First-principles data

A C_O-C_Al pair in α-Al2O3 (charge -3, atom: C with 1 C at 1.25 Å and 1 Al at 2.06 Å, part of the defect) was studied in HSE06 ΔSCF on r2SCAN geometries (remark: such values missed their lab check), where its core-level C 1s binding-energy shift (relative to C on Al's site at charge +1) equals -9.54 eV. A Si atom (in Cl5Si2; bonded to 2 Cl and Si, and to O of the surface) of reacted Si2Cl6 (split into Cl5Si2 (on O and Zn) and Cl (on Ga)) on bare amorphous InGaZnO4 (coverage 0.86 per nm²) was studied in r2SCAN on r2SCAN+rVV10 geometries (remark: one small patch, and a learned potential made the glass; other products may be lower), where its Bader charge of Si (ground state) equals 2.58 e, its Bader charge of Si (with the core hole, counting its charge) equals 1.75 e and its adsorbate's gain of Bader electrons with the core hole (which overstates the charge transfer) equals 0.28. Within RPBE//rev-vdW-DF2, the fragmentation of adsorbed AlH(CH3) into AlH and CH3 adspecies on Al-terminated Al3Ti(110) (remark: this method puts whole depositions too far uphill) is found to have a reaction energy (each species adsorbed separately) of 0.55 eV. aqueous Si-O bond rupture in the Si(NH2)3-OSiH3 cluster model of Si oxynitride with F⁻ as the etching species (3 further explicit waters, etchant at 1 mol/L, associative path) was studied in r2SCAN-D4/SMD//B3LYP-D4 (remark: this method missed its lab check), where its Gibbs energy barrier at 25 °C (largest rise from the reactants or any minimum reached first) equals 60.5 kJ/mol and its log10 of the Eyring rate per bond in s⁻¹ (25 °C, 1 mol/L of etchant) equals 2.2. Within harmonic transition-state theory on rev-vdW-DF2, the surface step Al(CH3)3Cl* + Rh(CO)2* → Al(CH3)2Cl* + Rh(CH3)(CO)2* on the Al/Rh-terminated (110) face of RhAl (remark: this method missed its lab check on barriers) is found to have a log10 of the backward rate constant in s⁻¹ (300 °C, per site at unit coverages) of 4.7. The reaction GeH4 → GeH3* + H* (opening one of the surface's Si-Ge bonds) on H-terminated Si0.5Ge0.5(100)-(2×1) (one H per dimer atom) (1.22 nm² cell) was studied in optB88-vdW//r2SCAN+rVV10 (remark: r2SCAN+rVV10 missed its lab check on barriers; one random arrangement of the alloy), where its activation barrier (from the adsorbed state) equals 1.89 eV and its transition-state energy (relative to the separated reactants) equals 1.62 eV. the gas-phase dissociative electron attachment e⁻ + Mo(OMe) → Mo + OCH3⁻ was studied in r2SCAN-D4//ωB97X-D3(BJ) (remark: not checked against measurements), where its thermochemical threshold energy at 0 K equals 1.53 eV. Within HSE06-D3(BJ)//r2SCAN+rVV10 with a CCSD(T) cluster correction, the etch step H(g) → H (on the site's own Si), with the surface's Si-Si (the named bond) parted, which frees SiH2(OH)2 (the first reaction of H• near the Si-Si back bond of (*Si)SiH(OH)2) on Si(111) with one H on each top Si atom (1.15 nm² cell) (remark: this method missed its lab check on barriers; another bond may react more easily; semilocal DFT tends to lower or remove radicals' barriers) is found to have an activation barrier (from the adsorbed state) of 0.24 eV, a transition-state energy (relative to the separated reactants) of 0.35 eV and an overall barrier (largest rise from any state to a later one) of 0.35 eV. The reaction Si-O + H2O → Si-OH + H-O of one molecule with one Si-O bond in amorphous phase of MgSiO3 (at one 1.55 Å bond picked for a low transition state, with the attacked Si bonded to 4 O, and the leaving O to 1 Si and 1 Mg at an angle of 151° to the bond) was studied in PBE0-D3(BJ) on r2SCAN+rVV10 geometries (remark: barely checked against measurements; a learned potential made the glass; other bonds change too; probably about 0.2 eV too low, to judge by coupled cluster on molecules; the search is unsure in glasses with a metal; includes the molecule's move from another atom, where it may react more easily; the attacked bond doesn't fully break), where its activation barrier (from the molecule's lowest state beside the bond) equals 0.49 eV. Si_N in beta-Si3N4 [P6_3/m, hexagonal] (charge -1, C1 but nearly Cs symmetry) was studied in r2SCAN, where its mean distance from Si to 3 Si neighbours (for the defect's Si) equals 2.153 Å and its net spin moment equals 0 μB. Within harmonic transition-state theory on RPBE//rev-vdW-DF2, cleavage of iodine from surface-bound Al(CH3O)I, with Al(CH3O) and I both staying adsorbed, on Al3Ta(110) terminated by aluminum (remark: the surface itself rearranges) is found to have a log10 of the forward rate constant in s⁻¹ (200 °C) of 3.2, a log10 of the forward rate constant in s⁻¹ (300 °C) of 4.8 and a log10 of the forward rate constant in s⁻¹ (400 °C) of 5.9. Within r2SCAN+rVV10, AsH3 on TiN(111) capped by 1 ML O in the N lattice sites of the next layer (coverage 1.08 per nm², intact) (remark: not checked against measurements; an idealized termination) is found to have an adsorption energy (negative if bound) of -0.21 eV. The reaction O-[C5H13O2Si]* + Hf(MeCp)2Me(OMe) → O-Hf(MeCp)2(OMe)* + [C5H13O2Si]Me* (Hf(MeCp)2Me(OMe) = methoxo(methyl)bis(methylcyclopentadienyl)hafnium) at a full inhibitor layer of trimethoxy(propyl)silane (bound by Si(nPr)(OMe)3 + H* → SiC5H13O2* + CH4O; 2.5 per nm²), less one molecule per cell, on amorphous HfO2 with 6.7×10¹⁴ OH/cm² (1.19 nm² cell, gas at 10 Pa) was studied in transition-state theory on ωB97M-V//r2SCAN+rVV10 (remark: not checked against measurements; a spectator ligand has slipped on or left its metal; an unconfirmed saddle; one patch of a glass that a learned potential made; with estimated vibrations), where its log10 of the rate constant of the reaction from the adsorbed state in s⁻¹ (250 °C) equals -9.4. The reaction O-H* + SiMe3(NMe2) → O-SiMe3* + HNMe2 (SiMe3(NMe2) = (dimethylamino)trimethylsilane) on amorphous Ta2O5 with 4.7 OH per nm² (1.27 nm² cell, gas at 10 Pa) was studied in transition-state theory on HSE06-D3(BJ)//r2SCAN+rVV10 (remark: r2SCAN+rVV10 missed its lab check on sticking probabilities; a lower path may exist; one patch of a glass that a learned potential made; the slab has a lower form; with estimated vibrations), where its log10 of the net rate per site in s⁻¹, ignoring competing reactions (150 °C) equals 4.4, its log10 of the net rate per site in s⁻¹, ignoring competing reactions (250 °C) equals 4.3, its log10 of the net rate per site in s⁻¹, ignoring competing reactions (350 °C) equals 3.9 and its log10 of the net rate per site in s⁻¹, ignoring competing reactions (450 °C) equals 3.3. B_Al in α-AlF3 was studied in DD-RSH-CAM, where its emission width at 300 K (electron capture at charge +1) equals 1.07 eV. Within ωB97M(2)//PBE0-D3(BJ), the gas-phase reaction Al(OMe)3 → Al(OMe)2 + OMe (remark: not checked against measurements) is found to have a bond dissociation enthalpy at 298 K of 472.5 kJ/mol. Within r2SCAN+rVV10, wurtzite AlN with Sc on 25% of the cation sites ((0001) film at -2% biaxial strain, one quasi-random Al36Sc12N48 cell) is found to have a mean Bader charge of Al of 2.50 e, a mean Bader charge of Sc of 1.87 e and a mean Bader charge of N of -2.34 e. V_As in zinc-blende AlAs [F-43m, cubic] (charge -1, atom: Al with 3 As at 2.48 to 2.68 Å and 1 Al at 2.86 Å, 2.1 Å from the defect) was studied in r2SCAN (remark: the vacancy's electrons may be shared out unevenly), where its Bader charge of Al (ground state) equals 1.31 e and its change in the Bader charge of Al (from the perfect crystal) equals -0.68 e. decomposition of adsorbed CHCNCH to adsorbed CHNC and adsorbed CH on the Ru(10-11) surface was studied in harmonic transition-state theory on rev-vdW-DF2 (remark: this method missed its lab check on barriers), where its log10 of the forward rate constant in s⁻¹ (200 °C) equals 6.1, its log10 of the forward rate constant in s⁻¹ (300 °C) equals 7.4, its log10 of the forward rate constant in s⁻¹ (400 °C) equals 8.2 and its log10 of the backward rate constant in s⁻¹ (300 °C, per site at unit coverages) equals -1.3. Within TASK on r2SCAN geometries, InGaZnO4 (R3m) with Tl on 25% of the Ga sites (3.1×10²¹ cm⁻³) (crystal with Ga and Zn in separate layers, periodic array of neutral dopants, at the undoped r2SCAN lattice, no spin-orbit coupling) (remark: not checked against measurements) is found to have a number of free carriers per dopant in the host's bands of 0.00. Within PBEsol, randomly placed Pt atoms on Ni sites in NiSi [Pnma] (12.0 per 100 lattice sites, or 24% of the Ni sites) is found to have a typical distance from Pt to the nearest Pt of 2.82 Å, a typical distance from Pt to the nearest Ni of 2.71 Å, a typical distance from Pt to the nearest Si of 2.37 Å, a typical distance from Ni to the nearest Ni of 2.68 Å, a typical distance from Ni to the nearest Si of 2.28 Å and a typical distance from Si to the nearest Si of 2.62 Å. Within ωB97M-V/SMD//B3LYP-D4 with no outer waters, the aqueous conversion of [LaF4(H2O)3]⁻ (distorted pentagonal bipyramidal, singlet) to [LaF4(H2O)]⁻ (trigonal bipyramidal, singlet) (balanced by liquid water) (remark: not checked against measurements) is found to have a standard Gibbs energy change at 25 °C of -12.9 kJ/mol. The reaction Si-N + NH3 → Si-NH2 + H-N of one molecule with one Si-N bond in Si-rich hydrogenated amorphous silicon nitride (a-SiN:H, 13 at.% H, Si52N56H16 supercell) (at one 1.78 Å bond picked for a low transition state, with the attacked Si bonded to 3 N and 1 Si, and the leaving N to 3 Si at angles of 103° and 113° to the bond) was studied in rev-vdW-DF2 on r2SCAN+rVV10 geometries (remark: not checked against measurements; the glass is a bond-switching model), where its energy of the molecule beside the bond before it reacts (relative to the free gas and the empty glass) equals -0.87 eV. Within B2GP-PLYP-D3(BJ)//ωB97X-D3(BJ), the gas-phase dissociative electron attachment e⁻ + MgCp2 → MgCp⁻ + Cp (remark: not checked against measurements) is found to have a thermochemical threshold energy at 0 K of 2.55 eV. Al(CH2CHCH2)Cl(ads) on NiAl(110) with Al/Ni termination was studied in r2SCAN+rVV10//rev-vdW-DF2 (remark: the same calculation in rev-vdW-DF2 missed its lab check), where its formation energy (against Al(s), CH4(g), HCl(g) and H2(g)) equals 0.90 eV. Within r2SCAN ΔSCF on r2SCAN+rVV10 geometries, an N atom (bonded to 2 H and C, and to Ge of the surface) of intact adsorbed aniline on bare (100)-oriented germanium surface with asymmetric dimers in a primitive (2×2) pattern (coverage 0.78 per nm²) is found to have a core-level N 1s binding energy (from the vacuum level of the adsorbate-free surface, calibrated to one measured line) of 405.89 eV. The reaction O-H* + MoO2Cl2 → O-MoO2Cl* + HCl at a full inhibitor layer of acetic acid (bound by AcOH + OH* → C2H3O2* + H2O; 3.4 per nm²), less one molecule per cell, on amorphous SiO2 with 4.1×10¹⁴ OH/cm² (1.45 nm² cell) was studied in r2SCAN+rVV10 (remark: an unconfirmed saddle; one patch of a glass that a learned potential made; the slab has a lower form), where its Bader charge of the reacting O atom at the transition state equals -1.43 e, its Bader charge of the reacting H atom at the transition state equals 0.52 e, its Bader charge of the reacting Mo atom at the transition state equals 2.61 e and its Bader charge of the reacting Cl atom at the transition state equals -0.57 e. An H atom (of a hydroxyl; nearest O at 0.982 and 1.79 Å; its O has In at 2.13 Å (which has 6 O), In at 2.13 Å (5 O)) at interstitial H (charge +1; as a hydroxyl; nearest metals Ga at 2.4 Å, In at 2.7 Å, In at 2.8 Å, Ga at 3.1 Å and Ga at 3.3 Å) in amorphous In-Ga-O with In:Ga = 1:1 was studied in r2SCAN (remark: such values missed their lab check, which had only other elements; a learned potential made the glass), where its quadrupole coupling C_Q of ²H equals 0.238 MHz and its field-gradient asymmetry η equals 0.07. Within r2SCAN-D4//ωB97X-D3(BJ), dissociative ionization of gas-phase ICN by electron impact to give CN⁺ + I + 2e⁻ (parent molecule: cyanogen iodide) is found to have a thermochemical threshold energy at 0 K of 17.23 eV. The reaction La-O + H2O → La-OH + H-O of one molecule with one La-O bond in amorphous phase of La2Si2O7 (at one 2.51 Å bond picked as typical, with the attacked La bonded to 7 O, and the leaving O to 1 Si and 2 La at angles of 97° and 136° to the bond) was studied in PBE0-D3(BJ) on r2SCAN+rVV10 geometries (remark: a learned potential made the glass), where its calculated gap of the cell at Γ (before the molecule comes) equals 6.96 eV, its calculated gap of the cell at Γ (with the molecule beside it, before it reacts) equals 7.02 eV, its calculated gap of the cell at Γ (at the transition state) equals 6.96 eV and its calculated gap of the cell at Γ (in the product) equals 7.03 eV. monoclinic P21/c ZrO2 doped with 12.5% Si on the cation sites (stress-free, one quasi-random Zr28Si4O64 cell) was studied in r2SCAN (remark: not checked against measurements; the monoclinic phase is strongly distorted; a more distorted form of the stress-free monoclinic phase is lower), where its mean optical permittivity equals 4.68. S on As's site at the intrinsic stacking fault on (111) in GaAs [F-43m, cubic] (charge +1, relative to its site in the bulk on the polar fault's lower-energy side) was studied in HSE06 on r2SCAN geometries (VASP) (remark: not checked against measurements; uncertain by about 0.005 eV from the potential step across the fault), where its site energy (0.4 Å from the fault's middle towards the anion face, in hexagonal stacking) equals -0.016 eV and its site energy (2.9 Å from the fault's middle towards the cation face, in hexagonal stacking) equals -0.012 eV.